DFT results

When the transition state of the gas-phase silylation Ni(acac)2 + Si2H6 → Ni(SiH3)(acac) + SiH3OC(CH3)(CHC(CH3)(O)) (triplet path; acac: acetylacetonate) is calculated with ωB97X-D3(BJ), the forming Si–O bond length is 1.83 angstrom and the MBO(Si···O) for the bond being formed is 0.61.
When the first transition state in the aqueous cleavage of the Si-O bond of SiF3-OSi(OH)3 (a cluster model of SiO2) by HF with H3PO4 (3 further explicit waters, etchant at 1 mol/L, its parts already together, associative path; at this point: Si-F forms and H transfer) is calculated with B3LYP-D4/C-PCM, the Si-O bond distance (bond to the leaving group) is 1.588 angstrom, the unsigned wavenumber of the imaginary mode is 67 1/cm, the forming Si–F bond distance is 2.359 angstrom and the entering group–reaction centre–leaving group angle is 81 degrees.
We ran B3LYP-D4/C-PCM on the first TS in the Si-O bond-breaking reaction of HF2⁻(aq) with the SiO2 model cluster Si(OSiH3)2(OH)-OSiH3 (3 further explicit waters, etchant at 1 mol/L, associative path; at this point: Si-F forms and 2 H transfers) and found that its Si-O bond distance (bond to the leaving group) is 1.666 angstrom, its unsigned wavenumber of the imaginary mode is 117 1/cm, its forming Si–F bond distance is 2.271 angstrom and its entering group–reaction centre–leaving group angle is 178 degrees.
When the second intermediate in Si–O bond cleavage of SiF3-OSi(OH)F2 (SiO2 cluster model) by HF in water (3 further explicit waters, etchant at 1 mol/L, associative path; at this point: adduct) is calculated with B3LYP-D4/C-PCM, the Si-O bond distance (bond to the leaving group) is 1.725 angstrom.
When the second transition state in the aqueous cleavage of the Si-O bond of Si(OH)F2-OSiH3 (a cluster model of SiO2) by water (helped by F⁻) (3 further explicit waters, etchant at 1 mol/L, associative path; at this point: Si-O breaks and H transfer) is calculated with B3LYP-D4/C-PCM, the Si-O bond distance (bond to the leaving group) is 2.208 angstrom and the unsigned wavenumber of the imaginary mode is 147 1/cm.
We ran B3LYP-D4/C-PCM on the first transition state for Si–O bond cleavage in SiF3-OSiH3 (SiO2 cluster model) by HF in water (3 further explicit waters, etchant at 1 mol/L, associative path; at this point: Si-F forms and 2 H transfers) and found that its Si-O bond distance (bond to the leaving group) is 1.591 angstrom, its unsigned wavenumber of the imaginary mode is 94 1/cm, its forming Si–F bond distance is 2.426 angstrom and its entering group–reaction centre–leaving group angle is 80 degrees.
When the fourth transition state in the aqueous cleavage of the Si-O bond of Si(OSiH3)F2-OSiH3 (a cluster model of SiO2) by NH2OH (by its O) (3 further explicit waters, etchant at 1 mol/L, associative path; at this point: Si-O breaks) is calculated with B3LYP-D4/C-PCM, the Si-O bond distance (bond to the leaving group) is 2.523 angstrom and the unsigned wavenumber of the imaginary mode is 57 1/cm.
When transition state 2 of the Si(OH)F2-OSiH3 + NH2O⁻ reaction in aqueous solution (Si–O scission, cluster model of SiO2) (3 further explicit waters, etchant at 1 mol/L, associative path; at this point: Si-O forms) is calculated with B3LYP-D4/C-PCM, the Si-O bond distance (bond to the leaving group) is 1.695 angstrom, the unsigned wavenumber of the imaginary mode is 102 1/cm, the forming Si–O bond distance is 2.489 angstrom and the entering group–reaction centre–leaving group angle is 178 degrees.